Calculated properties

Crystal  Symmetry  Functional  Free-carrier plasma frequency [eV]  √⟨v_F²⟩ [×10⁵ m/s]  Resistivity–mean free path product (ρλ) [×10⁻¹⁶ Ω m²]  Minimum plasma frequency [eV]  Highest plasma frequency ωp in any direction [eV]  Product of resistivity and electron mean free path along the most favourable axis [×10⁻¹⁶ Ω m²]
rhombohedral Al2Ag4MgY  R-3m, no. 166  r²SCAN  5.89  7.73  11.4  5.84  5.92  11.3
monoclinic Sc7Y3  C2/m, no. 12  r²SCAN  1.94  1.83  28.2  1.42  2.16  21.9